compound & space group & method & bulk modulus [GPa] \\
\hline
NiNbP & Pnma & r2SCAN & 234 \\
Sn3Mg2Se8 & P213 & r2SCAN+rVV10 & 46 \\
GaAg2O3 & P63/mcm & r2SCAN & 142 \\
ThMg2Ca2Ge3O12 & I-42d & r2SCAN & 135 \\
Sc7Y3O14 & Amm2 & r2SCAN & 187 \\
VCu3Te3Se & R3m & r2SCAN & 36 \\
LaZr3N4 & Pm-3m & r2SCAN & 215 \\
Hf4ScC5 & I4/m & r2SCAN & 226 \\
BeHg2Cu5Ge2Te10 & I-42m & r2SCAN & 53 \\
Bi4Sc5Te & I4/m & r2SCAN+rVV10 & 67 \\
TaCuO3 & R-3c & r2SCAN+rVV10 & 242 \\
Ag3Pt & I4/mmm & r2SCAN & 136 \\
Ag2Pd15Ca3 & Cmmm & r2SCAN & 127 \\
K2NbSbO6 & Fm-3m & r2SCAN & 186 \\
PtIrRh & Pmmn & r2SCAN & 308 \\
Ag2Y2Ba3O5Te2 & Cmc21 & r2SCAN & 67 \\
SnIn2Au2 & P63/mmc & r2SCAN & 76 \\
V5O12 & P-1 & r2SCAN+U & 41 \\
RbTh2As3O12 & C2/c & r2SCAN & 83 \\
Ta4AgSe2 & I4/mmm & r2SCAN & 110 \\
TiMg6O8 & Cmcm & r2SCAN & 152 \\
Ba2AuO3 & C2/m & r2SCAN+rVV10 & 82 \\
Fe2W2MoO12 & Pbcn & r2SCAN+U & 36 \\
Gd2NH3 & I-42d & r2SCAN & 81 \\
Ru3Ca2O8 & R3m & r2SCAN & 132 \\
Ti3MnTe6 & R-3 & r2SCAN & 40 \\
Mg2PBr & R-3m & r2SCAN & 50 \\
Sr21B6N20 & P1 & r2SCAN & 62 \\
Ni2PtSe4 & R-3m & r2SCAN & 50 \\
Mn8Ca3SrO16 & Pm & r2SCAN+U & 120 \\
ReW3Hf2 & R-3m & r2SCAN & 245 \\
Fe3Co4Si & Im-3m & r2SCAN & 209 \\